Calculated properties

The band of the bend of OH bonded to Si (one mode per cell) at the reacting site after the step O-H* + HfCl4 → O-HfCl3* + HCl on Si(100)-(2×1) with 0.5 ML OH and 0.5 ML H (one of each on every dimer, OH all on one side of the row) (1.2 nm² supercell) was studied in r²SCAN+rVV10 (remark: the product may have lower forms), where its harmonic wavenumber equals 855 cm⁻¹ and its ω_harm (D in place of H) equals 624 cm⁻¹.
Interstitial H next to interstitial O in α-quartz SiO2 in P3221 (charge +1, C1 symmetry, local vibrational mode: the 3rd highest of 3, mainly a stretch of O-O, in a phonon gap) was studied in r2SCAN (remark: its lab check passed, but had no case like this; may lie within the host's longitudinal optical band), where its harmonic wavenumber equals 907 cm⁻¹ and its harmonic wavenumber after ¹⁶O → ¹⁸O isotopic substitution of the defect's oxygen equals 885 cm⁻¹.